hybrid DFT (HSE06) run on tetragonal LaGeAl3 (I4mm, No. 107) finished: electronic density of states near the Fermi level (within about 0.2 eV) = 0.259 states/eV per atom
AM05 run on Y2Zr2GeSi (P4mm) finished: electronic density of states near the Fermi level (within about 0.2 eV) = 0.873 states/eV per atom
DFT-LDA run on tetragonal CoNi2Cd3 (P4/mmm, No. 123), lattice fixed to that of CoNi2Ga3 finished: electronic density of states near the Fermi level (within about 0.2 eV) = 0.595 states/eV per atom
BLYP run on WRu5Al4 (P4/mmm) finished: electronic density of states near the Fermi level (within about 0.2 eV) = 0.759 states/eV per atom
hybrid DFT (HSE06) run on tetragonal SrCa2Al (P4/mmm, No. 123) finished: electronic density of states near the Fermi level (within about 0.2 eV) = 0.801 states/eV per atom, avg. Fermi velocity vF = 4.508 10⁵ m/s, isotropic shear modulus μ (Hill approximation) = 14.44 GPa, Hill-averaged Young's modulus = 35.16 GPa, elastic tensor component C11 = 41.23 GPa, elastic tensor component C12 = 5.80 GPa
WC run on CsCl-type RhIn (Pm-3m, No. 221), -1.6% isotropic strain within the (110) plane finished: electronic density of states near the Fermi level (within about 0.2 eV) = 0.572 states/eV per atom, avg. Fermi velocity vF = 4.146 10⁵ m/s
hybrid DFT (HSE06) run on orthorhombic Zr3VC4 (Cmmm, No. 65) finished: electronic density of states near the Fermi level (within about 0.2 eV) = 0.232 states/eV per atom, isotropic shear modulus μ (Hill approximation) = 190.8 GPa, Hill-averaged Young's modulus = 458.0 GPa, polycrystalline Poisson's ratio ν (Hill average) = 0.200, longitudinal sound velocity vl (polycrystalline) = 8.810 km s⁻¹, aggregate shear-wave velocity VS = 5.395 km s⁻¹
OFR2 run on orthorhombic Hf2W2N3 (Imm2, No. 44) finished: electronic density of states near the Fermi level (within about 0.2 eV) = 0.500 states/eV per atom
DFT-LDA run on trigonal CGe5 (P3m1, No. 156) finished: electronic density of states near the Fermi level (within about 0.2 eV) = 0.088 states/eV per atom
AM05 run on monoclinic InAl3N3As (Pm, No. 6), at 4 gigapascals finished: electronic density of states near the Fermi level (within about 0.2 eV) = 0.064 states/eV per atom
DFT (PBEsol) run on TaAu (P21/m), on the lattice of VAu (remark: doubtful) finished: electronic density of states near the Fermi level (within about 0.2 eV) = 0.715 states/eV per atom
hybrid DFT (HSE06) run on GeSi8C (R3m), at 4 GPa finished: electronic density of states near the Fermi level (within about 0.2 eV) = 0.019 states/eV per atom